DFT results

Task: estimate the r²SCAN result for Cu3GeO4 in Pmn2_1 (remark: the magnetic order is undecided).
Answer: net spin moment 0.12 Bohr magnetons per atom

Q: What does r²SCAN give for Ti3RuO8 in Immm?
A: The net spin moment is 0.00 Bohr magnetons per atom.